DFT results

La2Pt2SiGe (Pmm2), 2 + 2 superlattice by r2SCAN meta-GGA -> ρ 9.409 g/cm3, mean nearest-neighbour distance 2.707 Å, a-axis length 4.271 Å, b 4.279 Å, c-axis length 14.84 Å, Ge–neighbour distance averaged over the 3 closest atoms 2.511 Å
Cu2MgSi (P6_3/mmc, no. 194) by DFT (PBE) -> ρ 5.144 g/cm3, mean nearest-neighbour distance 2.418 Å, a-axis length 4.336 Å, c-axis length 7.117 Å, Si–neighbour distance averaged over the 14 closest atoms 2.843 Å
Ag4ThLa (P6/mmm, no. 191), superlattice, 1/1 stacking by r2SCAN meta-GGA -> ρ 9.373 g/cm3, mean nearest-neighbour distance 2.969 Å, a-axis length 4.856 Å, c-axis length 6.962 Å, Th–neighbour distance averaged over the 14 closest atoms 3.277 Å, La–neighbour distance averaged over the 14 closest atoms 3.377 Å
Y4SbBi3 (Pm-3m, no. 221) by DFT (PBE) -> ρ 7.354 g/cm3, mean nearest-neighbour distance 3.147 Å, a-axis length 6.294 Å, Y–neighbour distance averaged over the 6 closest atoms 3.147 Å
Hf2CN (P4/mmm, no. 123), superlattice, 3/3 stacking by DFT (PBE) -> ρ 13.12 g/cm3, mean nearest-neighbour distance 2.262 Å, a-axis length 3.246 Å, c-axis length 13.80 Å, N–neighbour distance averaged over the 6 closest atoms 2.301 Å, C–neighbour distance averaged over the 6 closest atoms 2.294 Å
cubic SrTiO3 (Pm-3m) by r2SCAN meta-GGA -> ρ 5.109 g/cm3, mean nearest-neighbour distance 2.115 Å, a-axis length 3.907 Å, Sr–neighbour distance averaged over the 12 closest atoms 2.763 Å; vs experiment: density = 5110 kg/m³ (298 K), a = 3.905 Å (perovskite, 298 K)
ZnCd3S2TeSe (Pm, no. 6), superlattice, 2/2 stacking by DFT (PBE) -> ρ 5.037 g/cm3, mean nearest-neighbour distance 2.548 Å, a-axis length 7.047 Å, b 4.259 Å, c-axis length 14.79 Å, β (conventional cell) 90.00 °
SnZrS2Se2 (P222_1, no. 17), superlattice, 2/2 stacking by DFT (PBE) -> ρ 3.544 g/cm3, mean nearest-neighbour distance 2.473 Å, a-axis length 6.158 Å, b 10.40 Å, c-axis length 6.320 Å, Zr–neighbour distance averaged over the 4 closest atoms 2.488 Å
gallium monoarsenide (GaAs) by DFT (PBE) -> ρ 5.008 g/cm3, mean nearest-neighbour distance 2.497 Å, a-axis length 5.768 Å, As–neighbour distance averaged over the 4 closest atoms 2.497 Å; vs experiment: density = 5.3169 g/cm³ (single crystal, 298 K), a = 5.653 Å (300 K, bulk)
Cd4TeSSe2 (Cm, no. 8), superlattice, 1/1 stacking by DFT (PBE) -> ρ 6.543 g/cm3, mean nearest-neighbour distance 2.755 Å, a-axis length 13.58 Å, b 4.035 Å, c-axis length 7.210 Å, β (conventional cell) 99.73 °
AlSc2InO6 (R3, no. 146) by DFT-LDA -> ρ 5.047 g/cm3, mean nearest-neighbour distance 1.963 Å, a-axis length 5.193 Å, c-axis length 13.85 Å, Sc–neighbour distance averaged over the 6 closest atoms 2.104 Å
CdZnC2O6 (R-3, no. 148), superlattice, 1/1 stacking by DFT (PBEsol) -> ρ 4.781 g/cm3, mean nearest-neighbour distance 1.473 Å, a-axis length 4.797 Å, c-axis length 15.57 Å, Cd–neighbour distance averaged over the 6 closest atoms 2.303 Å, Zn–neighbour distance averaged over the 6 closest atoms 2.097 Å